{"compound": "surface reaction SiCl(ads) → Cl(ads) + Si(ads) on Mo(111)", "method": "rev-vdW-DF2", "remark": "not checked against measurements", "ΔE_rxn (species adsorbed separately) [eV]": -1.30}
{"compound": "scission of surface-bound SiF₂CH₃ into surface-bound CH₃ and SiF₂ on Ru(0001)", "method": "RPBE//rev-vdW-DF2", "remark": "not checked against measurements", "ΔE_rxn (species adsorbed separately) [eV]": -0.14}
{"compound": "α-cristobalite SiO₂(101) terminated by 4.9 non-geminal single silanol groups per nm²", "system": "reaction O-Hf(MeCp)2(OMe)* + H → O-Hf(MeCp)2* + MeOH (ligand's removal by a hydrogen atom; following O-H* + Hf(MeCp)2Me(OMe) → O-Hf(MeCp)2(OMe)* + CH4; the grafted Hf is bonded to one O of the surface), 1.63 nm² cell", "method": "RPBE//r²SCAN+rVV10", "remark": "not checked against measurements", "E_rxn (separated products vs. separated reactants) [eV]": -0.63}
{"compound": "the reaction CH3NC(CH3)NCH2* + O* → CH3NC(CH3)NCH* + OH* on Rh(111)", "method": "r²SCAN+rVV10//rev-vdW-DF2", "remark": "not checked against measurements; the slab's lower magnetic state isn't used", "ΔE_rxn (species adsorbed separately) [eV]": 0.18}